hexagonal SbTa5 in P-62m by WC (remark: doubtful: it includes the strain energy of another functional's geometry) => relative energy E_rel (reference: P2/m structure) 220.9 meV atom⁻¹
hexagonal Fe3Mn in P-6m2 by WC (remark: doubtful: it includes the strain energy of another functional's geometry) => relative energy E_rel (reference: P2/m structure) -95.31 meV atom⁻¹
orthorhombic AsCoO4 in Pnc2 by RPA@r2SCAN => relative energy E_rel (reference: P2/m structure) -32.36 meV atom⁻¹